Computed values

CuCr4VS8 in Pmma, (110) surface, another cut
functional: r²SCAN
surface energy σ: 0.74 J/m^2

BaFe2N2 in Ibam, (001) surface
functional: r²SCAN
remark: may be polar
surface energy σ: 1.01 J/m^2

LuBi2Pa3O12(13-1) surface in C2/m
functional: r²SCAN
surface energy σ: 0.77 J/m^2

Zr2Co2In in P4/mbm, (110) surface
functional: r²SCAN
surface energy σ: 1.87 J/m^2